First-principles data

| crystal | system | functional | Zr–H distance [angstrom] | Zr–F distance [angstrom] | angle between the Zr–F and Zr–H bonds [deg] |
|---|---|---|---|---|---|
| gaseous ZrHF⁺ | doublet, cation of: fluorohydridozirconium | ωB97X-D3(BJ) | 1.802 | 1.835 | 111 |